{"formula": "CoCuRu", "sg": "P3m1, trigonal", "xc": "PBEsol", "enthalpy of formation [eV/atom]": 0.22}